[DFT-r2SCAN] interstitial B at the coincidence interface of C54 TiSi2(001) with N-terminated wurtzite AlN(000-1), solute density one per 0.79 nm², 4:9 coincidence cell, 0.1° rotation, AlN strained by 2.5% and 1.9%, cell setting with a shortest and c longest (remark: not checked against measurements; an idealized interface, with no sites tried inside the AlN): lowest segregation energy relative to an interstitial site in bulk TiSi₂ (negative = favored) = -1.97 eV